PBE+D3(BJ) gives ScB5N6 [Amm2, #38] (in the AlB5N6 lattice) a conduction-band effective mass of 0.66 m_0.
PBE+D3 predicts that CdMgSn2O6 [R3, #146] (under biaxial strain of +2.4% in the (11-20) plane) has a conduction-band effective mass of 0.22 m_0.
TASK gives WSeTe [P63mc, #186] (-1% [11-20] uniaxial strain) (remark: doubtful) a conduction-band effective mass of 0.43 m_0.
r²SCAN predicts that Lu2Si2O7 [Fd-3m, #227] (+0.5% [110] uniaxial strain) (remark: doubtful) has a conduction-band effective mass of 1.22 m_0.